KBiZn₂Cl₈ (R-3, rhombohedral) | r²SCAN shifted to the HSE06 gap with spin–orbit coupling | refractive index at 589 nm (across c) 1.97 | refractive index at 589 nm (along c) 1.98
Cs₂U₃O₈(TeO₃)₂ (P-1, triclinic) | r²SCAN shifted to the HSE06 gap | refractive index at 589 nm (at 7° from c) 1.83 | refractive index at 589 nm (at 48° from b) 1.87 | refractive index at 589 nm (at 35° from a) 1.92
SrThBr₆ (C2/m, monoclinic) | r²SCAN+rVV10 shifted to the HSE06 gap | refractive index at 589 nm (along b) 1.84 | refractive index at 589 nm (at 13° from c) 1.87 | refractive index at 589 nm (at 29° from a) 1.87
RbGaCr₂O₈ (C2/m, monoclinic) | r²SCAN shifted to the HSE06 gap | refractive index at 589 nm (nearly perpendicular to the bc plane) 2.02 | refractive index at 589 nm (along b) 2.06 | refractive index at 589 nm (at 7° from c) 2.06
ScIn₂NpO₈ (Cmmm, orthorhombic) | r²SCAN shifted to the HSE06 gap | refractive index at 589 nm (along a) 2.32 | refractive index at 589 nm (along b) 2.20 | refractive index at 589 nm (along c) 2.38
LaAlO₃ (C2/c, monoclinic) | r²SCAN shifted to the HSE06 gap | refractive index at 589 nm (at 11° from a) 1.79 | refractive index at 589 nm (along b) 1.85 | refractive index at 589 nm (at 26° from c) 1.88 [measured: LaAlO3 (R-3c): refractive index = 2 (single crystal, at 611 nm)]
double perovskite Ca₂MnWO₆ | r²SCAN+U shifted to the HSE06 gap | refractive index at 589 nm (at 25° from c) 2.22 | refractive index at 589 nm (at 59° from a) 2.24 | refractive index at 589 nm (along b) 2.26
C₁₁H₉Br₃Cu₂N₂O₂ (P-1, triclinic) | r²SCAN+rVV10 shifted to the HSE06 gap | refractive index at 589 nm (at 28° from c) 1.70 | refractive index at 589 nm (at 56° from a) 1.93 | refractive index at 589 nm (at 20° from b) 1.96